HISS predicts that an O vacancy next to 2 substitutional N on 2 neighboring O sites, near the interface of amorphous HfO$_{2}$ on amorphous InGa$_{3}$Zn$_{2}$O$_{8}$ (0.7 angstroms inside the InGa$_{3}$Zn$_{2}$O$_{8}$ (amorphous) from interface 1) (remark: one site in one model; the glass itself may hold the carrier; involves a charge at which two N have bonded as N2 or its anion; the defect moves or rebonds away from this site; a nearby site is lower; a lower state of another sort isn't counted; includes a wider rearrangement of the stack; the same calculation in HSE06 missed its lab check) has an ε(+6/0) − E$_{VBM}$, a-InGa$_{3}$Zn$_{2}$O$_{8}$ of 3.19 eV. HSE06 hybrid DFT gives substitutional aluminum on the silicon site next to substitutional boron on the silicon site (Al$_{Si}$–B$_{Si}$) in beta-Si$_{3}$N$_{4}$ (charge -1, spin 1/2, about Cs symmetry, nucleus: N with 1 B at 1.63 Å, 1 Si at 1.78 Å and 1 Al at 1.90 Å, with the most spin) an isotropic ¹⁴N hfcc of 29.6 MHz, a dipolar hyperfine coupling T of ¹⁴N (A∥ = A$_{iso}$ + 2T) of 37.8 MHz, an e²Qq/h (¹⁴N) of 4.24 MHz, an asymmetry parameter η of 0.59, a spin-up minus spin-down electron count in the atom's Voronoi cell of 0.776 electrons and an integrated s spin density inside the atomic PAW sphere of 0.020 electrons. LAK on r²SCAN geometries gives a Zn atom (bonded to 4 O; 3.57 Å from the defect) at an O vacancy with one H 2.0 Å away (charge -1; as H on metal; the missing O was bonded to 1 In and 2 Ga; the metals nearest to the vacant site are Ga at 1.5 Å, In at 1.6 Å, Ga at 2.3 Å, Ga at 3.3 Å and Zn at 3.6 Å) in amorphous multicomponent oxide with In, Ga and Zn cations in a mole ratio of 1:4:1 (remark: such values missed their lab check; a learned potential made the glass; metals trap two of the electrons, and in HSE06 such forms are almost never as stable as charge +1) a QCC C_Q for Zn-67 of 31.7 MHz. HSE06-D3(BJ) on r²SCAN+rVV10 geometries gives a bilayer of GaSe-type GaInS2 (S-Ga-In-S from the bottom) in AbbA CaaC stacking (sites lettered from the bottom, anions in capitals) (remark: not checked against measurements; sensitive to the layer spacing, which this method didn't relax) a ΔE vs. AbbA BccB stacking of 4.14 meV per unit cell. G0W0@ωB97X-D3(BJ)//ωB97X-D3(BJ) predicts that gaseous Ta(OEt)4 (name: tetraethoxotantalum) (remark: not checked against measurements) has a negative of the energy of occupied level 1 relative to vacuum, counted from the highest, degenerate levels grouped of 6.2 eV, a negative of the energy of occupied level 2 relative to vacuum, counted from the highest, degenerate levels grouped of 9.7 eV, a negative of the energy of occupied level 3 relative to vacuum, counted from the highest, degenerate levels grouped of 10.2 eV, a negative of the energy of occupied level 4 relative to vacuum, counted from the highest, degenerate levels grouped of 10.4 eV, a negative of the energy of occupied level 5 relative to vacuum, counted from the highest, degenerate levels grouped of 11.0 eV and a negative of the energy of occupied level 6 relative to vacuum, counted from the highest, degenerate levels grouped of 11.4 eV. HISS gives substitutional platinum on the titanium site (Pt$_{Ti}$) in rutile TiO$_{2}$ (total magnetic moment 2 μB for q = +2 and 1 μB for q = +1) (remark: the spin is unsure; the carrier changes its orbital on the way; depends on the cell's size; such barriers missed their lab check, and real ones can be far lower) an electron capture barrier from Marcus theory (initial charge state +2) of 1.08 eV. LAK on r²SCAN geometries predicts that an O atom (bonded to 3 In and 1 Ga; 2.69 Å from the defect) at an O vacancy holding one H (charge -1; as H on metal; the missing O was bonded to 2 In and 2 Ga; nearest metals Ga at 1.8 Å, In at 2.3 Å, In at 2.6 Å, Ga at 3.4 Å and Ga at 3.5 Å) in amorphous In-Ga-O with In:Ga = 3:1 (remark: such values missed their lab check; a learned potential made the glass; the structure isn't a minimum in HSE06; it may ionize in a larger cell; metals trap two of the electrons, and in HSE06 such forms are almost never as stable as charge +1; includes a lasting rearrangement of the glass) has a nuclear quadrupole coupling constant C_Q of ¹⁷O of -4.07 MHz. r2SCAN meta-GGA predicts that an extra W atom in organosilicate glass (SiCOH) with one methyl group to each Si (charge +1, Fermi level at mid-gap, mean over cells' lowest sites) (remark: not checked against measurements; the glass is a bond-switching model) has a solution energy relative to bulk W of 5.55 eV and an E$_{sol}$ (ref. free W atom) of -2.38 eV. r²SCAN on r²SCAN+rVV10 geometries predicts that a surface O atom (bonded to 2 Hf, and to W of the adsorbate; 0.2 Å below the adsorbate-free surface's top heavy atom) beside reacted WF6 (split into F5H2NW (with NH2 from the slab, on Hf and O) and F (on Hf)) on aminated m-HfO$_{2}$(001) (3.8 μ-NH$_{2}$ nm⁻², 3.8 μ-OH nm⁻²) (θ = 0.95 nm⁻²) (remark: the surface is metastable, as it has a lower form; other products may be lower) has a net Bader charge of the oxygen atom in the ground state of -1.20 e and a QTAIM charge of O in the presence of the core hole, including the hole's charge of -0.76 e. optB86b-vdW on r²SCAN geometries gives vacancy-mediated migration of tungsten in niobium silicide (NbSi$_{2}$) (P6$_{2}$22) (substitutional on the Nb site, paired with V_Nb) (remark: not checked against measurements; activation energies built on it missed their lab check) a migration barrier in all three dimensions of 5.19 eV and a highest saddle-point energy for solute jumps, relative to the most stable solute–vacancy pair of 5.19 eV. HSE06 on r²SCAN geometries predicts that a missing selenium atom at the zinc-terminated core of the 30° Shockley partial in zinc selenide (ZnSe) (F$\bar{4}$3m) (Burgers vector 1/6⟨112⟩, line along ⟨110⟩, glide plane (111), core structure: glide set, unreconstructed, one defect per 16.0 Å of line) (remark: not checked against measurements) has a most stable charge state at the dislocation core with the Fermi level at mid-gap of 0.00 e, a thermodynamically stable defect charge state in bulk, midgap Fermi level of 2 e, a +2/0 charge-state transition energy at the dislocation core, referenced to the bulk valence band edge of 0.75 eV, a 0/-2 charge-state transition energy at the dislocation core, referenced to the bulk valence band edge of 1.62 eV and a charge transition level ε(+2/0) in the bulk, relative to the VBM of 1.40 eV. r2SCAN meta-GGA gives an O atom (bonded to 4 In; 2.59 Å from the defect) at interstitial H (charge -1; as H on metal; nearest metals In at 1.9 Å, In at 2.0 Å, In at 2.9 Å, In at 3.3 Å and In at 3.4 Å) in In$_{2}$O$_{3}$ in the amorphous phase (remark: not checked against measurements; a learned potential made the glass; the structure isn't a minimum in HSE06; usually not the lowest form at this charge; without the cell's charged background, about 0.2 eV higher per unit of positive charge; with the core hole its sign may differ) an initial-state O 1s core-level binding energy shift relative to the O average in the defect-free film of -0.15 eV and an initial-state contribution to the O 1s binding energy shift, referenced to the same atom with no defect present of -0.33 eV. HSE06 ΔSCF on r²SCAN+rVV10 geometries gives a C atom (in a molecule with no bond to the surface; bonded to 2 F and 2 C; one of 4 alike) of intact adsorbed octafluorocyclobutane on bare amorphous InGaZnO4 (coverage 0.86 per nm²) (remark: its lab check passed, but had no case like this; one small patch, and a learned potential made the glass) a C 1s BE (vs. E$_{vac}$ of the adsorbate-free surface, one-point calibration to experiment) of 296.68 eV. rev-vdW-DF2 predicts that CH$_{3}$O adsorbed on the Ir(211) surface with 1.6 preadsorbed EtCp ligands per nm² (cell cross-section 1.82 nm^2) has a Bader net charge Q$_{ads}$ of -0.44 e, an adsorption-induced work function change of -0.10 eV and a highest unscaled harmonic adsorbate frequency ω$_{max}$ of 2985 cm-1. r²SCAN-D4/SMD//B3LYP-D4 gives the bond-cleaving attack of F⁻ in water on the Nb–N bond of NbO(OH)2-NHNbO(OH)2 (a model cluster for an oxidized Nb nitride surface) (pathway with the entering group first bound to the metal, at 1 M etchant with 3 more explicit waters) (remark: this method missed its lab check; the change with temperature is unreliable; the metal has fewer neighbors than in many solids, so may react far more easily than its film; the metal may hold too few waters; ωB97M-V's barriers on metals are below measured ones; forms with a further bridge, which can be much lower, were left out) a log10(k$_{Eyring}$/s⁻¹) per bond at 80 °C with 1 mol/L etchant of 9.0. PBEsol + Landauer transport gives the (11-25) twin boundary in WC-type TaN (remark: the same calculation in r2SCAN missed its lab check on pure metals' clean boundaries; sensitive to the cell, as the crystal has few channels) an ASR (area-specific resistance) of 69.6 fΩ m², an average electron reflection coefficient of 70.4 % and a Landauer conductance per unit area of 0.01012 ×10¹⁵ S/m². r²SCAN with HSE06 band edges predicts that substitutional chromium on the aluminum site (Cr$_{Al}$) in Al$_{7}$BN$_{8}$ (Cm) (ordered-alloy cell, site 4b, N coordination number 4, mean interatomic distance to these N atoms 1.90 Å) (remark: this method missed its lab check) has a max. stable charge state q of 3 e and a lowest stable defect charge state of -2 e. HSE06 on r²SCAN+rVV10 geometries predicts that a bilayer of MoSiGeN4 (N-Si-N-Mo-N-Ge-N from the bottom) in AbBcBbA CbBaBbC stacking (sites lettered from the bottom, anions in capitals) (remark: not checked against measurements) has an E$_{VBM}$(Γ) − E$_{vac}$ (top side) of -6.181 eV, a wavefunction weight on layer 1 from the bottom at the valence band edge E$_{v}$ of 1 %, a wavefunction weight on layer 2 from the bottom at the valence band edge E$_{v}$ of 99 %, a K-point conduction-band minimum (CBM) measured from the upper-surface vacuum level of -4.811 eV, a proportion of the conduction-band-edge state localised in layer 1 from the bottom of 100 % and a proportion of the conduction-band-edge state localised in layer 2 from the bottom of 0.00 %. r2SCAN meta-GGA gives antipolar Pbca Hf$_{0.5}$Zr$_{0.5}$O$_{2}$ co-doped with 3.12% Y on the cation sublattice and 1.56% H on the anion sublattice (0 GPa, Zr$_{16}$Hf$_{15}$YO$_{63}$H quasirandom supercell, single configuration) (remark: not checked against measurements) a ΔE relative to the polar Pca2_1 phase of -10.0 meV per formula unit. ωB97M-V//ωB97X-D3(BJ) gives gaseous Mg(NHMe)(NEtMe) (name: (ethylmethylamido)(methylamido)magnesium) (remark: not checked against measurements) a vertical ionization energy of 7.38 eV, an adiabatic ionization energy of 7.10 eV, an EA (adiabatic) of 0.16 eV and a first VDE of the corresponding monoanion of 0.77 eV. rev-vdW-DF2 gives Al(N(CH$_{3}$)$_{2}$)F$_{2}$(ads) on Ni$_{2}$Al$_{3}$(10$\bar{1}$1) with outermost Al layer (remark: this method missed its lab check) an adsorbate binding energy (negative = attractive) of -2.90 eV and a formation energy relative to Al(s), CH$_{4}$(g), NH$_{3}$(g), HF(g) and H$_{2}$(g) of -3.89 eV. LAK on r²SCAN geometries predicts that a Zn atom (bonded to 4 O; 3.31 Å from the defect) at an O vacancy with one H 2.1 Å away (charge -1; as H on metal; the missing O was bonded to 1 Ga and 3 Zn; the metals nearest to the vacant site are Ga at 1.5 Å, Zn at 1.7 Å, Zn at 1.8 Å, Zn at 2.0 Å and Zn at 3.3 Å) in amorphous multicomponent oxide with In, Ga and Zn cations in a mole ratio of 1:1:2 (remark: such values missed their lab check; a learned potential made the glass; it may ionize in a larger cell; metals trap two of the electrons, and in HSE06 such forms are almost never as stable as charge +1) has a QCC C_Q for Zn-67 of -20.7 MHz. rev-vdW-DF2 predicts that the S adatom on the stepped Mo(321) surface (S at its most stable site, 1.8 atoms/nm²) has a wavenumber ν̃ of the lowest of three localised sulfur vibrations in a static lattice of 150 cm-1, an intermediate frequency among the three frozen-host vibrational modes of the sulfur atom of 243 cm-1 and a vibrational wavenumber of S in the frozen host (highest of its three modes) of 273 cm-1. PBE0-D3(BJ)/SMD//B3LYP-D4 predicts that aqueous-phase Si–N bond cleavage by H2O in the silicon nitride model cluster Si(NH$_{2}$)$_{3}$-NH$_{2}$ (microsolvated by 4 additional waters, in pure water, associative channel) (remark: this method missed its lab check; ωB97M-V's Si-N barriers are far below those from measured etch rates) has a maximum Gibbs energy rise from the reactants or any minimum to a later transition state at 25 °C of 70.4 kJ/mol and a log10 of the Eyring rate constant per bond (s⁻¹) in pure water at 25 °C of 0.5. ωB97M-V/SMD//B3LYP-D4 predicts that the aqueous oxidation of the Si-Si bond of Si(OH)F-Si on an edge of a ten-atom cage cut from silicon and capped with H, as on a (100) face (a cluster model of silicon) by peracetic acid with HF (3 further explicit waters, etchant at 1 mol/L, its parts already together, multistep oxidation) (remark: this method missed its lab check) has an E$_{elec}$(RC) rel. to isolated reactants of -44.4 kJ/mol, an electronic energy of the first saddle point (Si–O bond making with H transfer) relative to the separated-reactant asymptote of -22.2 kJ/mol, an electronic energy of the first intermediate (adduct) relative to the separated reactants of -30.9 kJ/mol, a ΔE(TS2, H transfer) relative to separated reactants of -19.2 kJ/mol, a relative electronic energy of the second intermediate (adduct, separated reactants set to zero) of -29.5 kJ/mol and an electronic energy of the third transition state relative to the separated reactants (Si-O forms, Si-Si breaks, O-O breaks and 4 H transfers) of 7.2 kJ/mol. r2SCAN meta-GGA predicts that an O atom (bonded to 4 In; 2.80 Å from the defect) at an O vacancy holding one H (charge +1; as H on metal; the missing O was bonded to 2 In and 1 Zn; nearest metals Zn at 1.9 Å, In at 2.2 Å, In at 2.5 Å, Zn at 3.2 Å and In at 3.2 Å) in amorphous In-Zn-O with In:Zn = 5:1 (remark: not checked against measurements; a learned potential made the glass; without the cell's charged background, about 0.2 eV higher per unit of positive charge; with the core hole its sign may differ) has an initial-state O 1s core-level binding energy shift relative to the O average in the defect-free film of 0.16 eV and an initial-state contribution to the O 1s binding energy shift, referenced to the same atom with no defect present of 0.15 eV. PBEsol ΔSCF on r²SCAN+rVV10 geometries gives a C atom (in C5H16NSi2; bonded to 3 H and Si; one of 5 alike) of reacted SiMe3(NHSiMe3) (split into C5H16NSi2 (on Ru) and CH3 (on Ru)) on bare Ru(0001) (coverage 0.99 per nm²) (remark: not checked against measurements; other products may be lower) a core-level C 1s binding-energy shift (relative to C bonded to 3 H and Si in gaseous SiMe3(NHSiMe3), after adding the adsorbate-free surface's work function) of -0.55 eV. r2SCAN meta-GGA predicts that substitutional aluminum on the gallium site next to a gallium vacancy defect (Al$_{Ga}$–Vac$_{Ga}$) in gallium nitride (GaN) (spin magnetic moments of 2 and 3 μB in charge states +1 and 0, respectively, metastable in charge state +1) (remark: may be a broken-symmetry spin state; the spin is unsure; this method missed its lab check) has a trap level E$_{t}$ − E$_{v}$ (0/+1) of 0.02 eV and a donor ionization energy (0/+1) of 2.34 eV. TASK on r²SCAN geometries predicts that Cl-doped cubic SrTiO$_{3}$ (Pm-3m) with 4.17% of the O sites substituted (2.1×10²¹ cm⁻³) (periodically repeated neutral dopants, lattice constants fixed at the undoped r2SCAN values, no SOC) (remark: the same calculation in HSE06 missed its lab check; forms that distort the whole host were lower; the Fermi level is uncertain) has an ε$_{F}$ − ε$_{v}$ of 3.020 eV. binary-encounter-Bethe (BEB) theory on G0W0 levels//ωB97X-D3(BJ) predicts that gaseous PHF (name: fluorohydridophosphorus) (remark: not checked against measurements) has an electron energy at the ionization cross section maximum of 79 eV. rev-vdW-DF2 gives the reaction H2* + Cl* → HCl* + H* on Si-terminated Mo3Si(110) precovered with 8.9 Cl per nm² (cell cross-section 1.35 nm^2) (remark: this method missed its lab check on clean surfaces' barriers; the layer rearranges into a higher form than its reference, and a lower one may exist; the barrier may be too low, as DFT didn't follow the whole path; it binds differently on the clean surface) a transition-state energy relative to that on the clean surface, both referenced to the gas phase of 1.38 eV. RPBE on r²SCAN geometries gives vacancy-mediated migration of nickel in Ru$_{2}$Al$_{3}$ intermetallic (I4/mmm) (substitutional on the Ru site, paired with V_Ru) (remark: not checked against measurements; an upper bound; activation energies built on it missed their lab check) an E$_{m}$ in the (001) plane of 3.04 eV, an upper-bound activation energy for migration in three dimensions of 5.68 eV and a highest saddle-point energy for solute jumps, relative to the most stable solute–vacancy pair of 2.39 eV.